β-TaLi$_{3}$O$_{4}$, selenium incorporated on the oxygen sublattice (site 4 of 4), substitution level 1/16 / MACE-MPA-0 (machine-learned potential) / ΔE$_{sub}$ 5.34 eV
La9Ga4 (I4/m) / BEEF-vdW / electronic DOS in a window of about ±0.4 eV centered on the Fermi energy 1.134 states/eV per atom
rhombohedral ZrHfCS (R3m), neutral zirconium-on-hafnium antisite defect, pure-element reservoirs, 28-atom supercell / r2SCAN / defect formation enthalpy ΔH$_{f}$ -0.06 eV
rhombohedral Pd$_{2}$PtTe$_{6}$ (R$\bar{3}$), (10$\bar{1}$1) surface, 11.3 Å thin film / r2SCAN / E$_{surf}$ 0.57 J/m²
tetragonal Al$_{4}$Ir$_{5}$Mo (P4/mmm) / BEEF-vdW (remark: doubtful: it includes the strain energy of another functional's geometry) / formation energy -0.80 eV atom⁻¹
hexagonal Ni$_{6}$VGe$_{6}$ (P6/mmm), (10$\bar{1}$1) surface, 11.3 Å thin film / r2SCAN / net spin moment 0.31 μ_B/atom
trigonal Al$_{2}$CuNi$_{2}$ (P3m1), (11$\bar{2}$0) surface, 4.0 Å thin film / PBEsol (remark: doubtful) / electronic DOS in a window of about ±0.2 eV centered on the Fermi energy 0.627 states/eV per atom
bcc Au, substitutional tin dopant, substitution level 1/54 / TM / electronic DOS in a window of about ±0.4 eV centered on the Fermi energy 0.313 states/eV per atom